| Formula | Space group | Case | Functional | Result |
|---|---|---|---|---|
| ScRh2CoB | P4/mmm | - | GGA-PBEsol | electronic DOS in a window of about ±0.2 eV centered on the Fermi energy 0.442 states/eV per atom; spin polarization near the Fermi level -51.55 %; largest single-site spin moment (m_max) 0.798 μB |
| ScVIr6 intermetallic | P4/mmm | +2.25% shear deformation between [100] and [001] | LDA (VWN) | electronic DOS in a window of about ±0.2 eV centered on the Fermi energy 0.778 states/eV per atom |